* NaAlSn5 (P1), temperature: 300: DFT-PBEsol c-axis lattice thermal conductivity at 300 K (BTE, PBEsol) 0.90 W/(m·K)